First-principles data

gaseous Ru(acac)3, name: tris(acetylacetonato)ruthenium
functional: ωB97M-V//ωB97X-D3(BJ)
Ru 4d character of the vertically ionized orbital: 77 %
O 2p character of the vertically ionized orbital: 15 %
C 2p character of the vertically ionized orbital: 6 %
hole-orbital RMS radius (vertical ionisation): 1.5 Å

gaseous RuF2Cl, name: chlorodifluororuthenium
functional: ωB97M-V//ωB97X-D3(BJ)
Ru 4d character of the vertically ionized orbital: 56 %
Cl 3p character of the vertically ionized orbital: 42 %
hole-orbital RMS radius (vertical ionisation): 1.5 Å

gaseous RuH(CO)3, name: tricarbonylhydridoruthenium
functional: ωB97M-V//ωB97X-D3(BJ)
Ru 4d character of the vertically ionized orbital: 88 %
O 2p character of the vertically ionized orbital: 7 %
C 2p character of the vertically ionized orbital: 5 %
hole-orbital RMS radius (vertical ionisation): 1.3 Å

gaseous RuHCl2, name: dichlorohydridoruthenium
functional: ωB97M-V//ωB97X-D3(BJ)
Ru 4d character of the vertically ionized orbital: 99 %
hole-orbital RMS radius (vertical ionisation): 1.0 Å

gaseous Ru(CO)2(CNMe), name: dicarbonyl(methyl isocyanide)ruthenium
functional: ωB97M-V//ωB97X-D3(BJ)
Ru 4d character of the vertically ionized orbital: 80 %
Ru 5s character of the vertically ionized orbital: 16 %
hole-orbital RMS radius (vertical ionisation): 1.3 Å

gaseous Ru(C6H6)(cod), name: (benzene)(1,5-cyclooctadiene)ruthenium
functional: ωB97M-V//ωB97X-D3(BJ)
Ru 4d character of the vertically ionized orbital: 85 %
C 2p character of the vertically ionized orbital: 8 %
H 1s character of the vertically ionized orbital: 4 %
hole-orbital RMS radius (vertical ionisation): 1.4 Å

gaseous RuCpEt, name: (cyclopentadienyl)(ethyl)ruthenium
functional: ωB97M-V//ωB97X-D3(BJ)
Ru 4d character of the vertically ionized orbital: 71 %
C 2p character of the vertically ionized orbital: 24 %
hole-orbital RMS radius (vertical ionisation): 1.5 Å

gaseous Ru(O2CH)3, name: tris(formato)ruthenium
functional: ωB97M-V//ωB97X-D3(BJ)
Ru 4d character of the vertically ionized orbital: 88 %
O 2p character of the vertically ionized orbital: 7 %
C 2p character of the vertically ionized orbital: 5 %
hole-orbital RMS radius (vertical ionisation): 1.2 Å

gaseous RuCl(CO), name: carbonylchlororuthenium
functional: ωB97M-V//ωB97X-D3(BJ)
remark: a ground state's spin is unsure
Ru 4d character of the vertically ionized orbital: 45 %
Cl 3p character of the vertically ionized orbital: 43 %
O 2p character of the vertically ionized orbital: 5 %
C 2p character of the vertically ionized orbital: 5 %
hole-orbital RMS radius (vertical ionisation): 1.9 Å

gaseous RuMe(CO)2, name: dicarbonyl(methyl)ruthenium
functional: ωB97M-V//ωB97X-D3(BJ)
Ru 4d character of the vertically ionized orbital: 83 %
O 2p character of the vertically ionized orbital: 7 %
C 2p character of the vertically ionized orbital: 7 %
hole-orbital RMS radius (vertical ionisation): 1.4 Å

gaseous Ru(acac)(cod), name: (acetylacetonato)(1,5-cyclooctadiene)ruthenium
functional: ωB97M-V//ωB97X-D3(BJ)
Ru 4d character of the vertically ionized orbital: 88 %
O 2p character of the vertically ionized orbital: 4 %
hole-orbital RMS radius (vertical ionisation): 1.3 Å

gaseous RuF2(NH2), name: amidodifluororuthenium
functional: ωB97M-V//ωB97X-D3(BJ)
remark: a ground state's spin is unsure
Ru 4d character of the vertically ionized orbital: 80 %
F 2p character of the vertically ionized orbital: 20 %
hole-orbital RMS radius (vertical ionisation): 1.2 Å

gaseous RuCpH(CO), name: carbonyl(cyclopentadienyl)hydridoruthenium
functional: ωB97M-V//ωB97X-D3(BJ)
Ru 4d character of the vertically ionized orbital: 68 %
C 2p character of the vertically ionized orbital: 23 %
H 1s character of the vertically ionized orbital: 4 %
hole-orbital RMS radius (vertical ionisation): 1.6 Å

gaseous RuO3, name: ruthenium trioxide
functional: ωB97M-V//ωB97X-D3(BJ)
Ru 4d character of the vertically ionized orbital: 55 %
O 2p character of the vertically ionized orbital: 30 %
Ru 5s character of the vertically ionized orbital: 12 %
hole-orbital RMS radius (vertical ionisation): 1.4 Å

gaseous RuCp(dmpd), name: (cyclopentadienyl)(2,4-dimethylpentadienyl)ruthenium
functional: ωB97M-V//ωB97X-D3(BJ)
Ru 4d character of the vertically ionized orbital: 79 %
C 2p character of the vertically ionized orbital: 17 %
hole-orbital RMS radius (vertical ionisation): 1.4 Å